First-principles data

1. bare Ru(0001), reaction Ru(EtCp)2 → C14H17Ru* + H* (by C-H scission; Ru(EtCp)2 = bis(ethylcyclopentadienyl)ruthenium) at a full inhibitor layer of C6H6 (bound by C6H6 → C6H6*; 2.5 per nm²), less one molecule per cell,, 1.57 nm² cell: r²SCAN+rVV10 (remark: the inhibitors move aside, over an unknown barrier) Bader charge of the reacting Ru atom at the transition state 0.08 e, Bader charge of the reacting C atom at the transition state -0.34 e, Bader charge of the reacting H atom at the transition state -0.01 e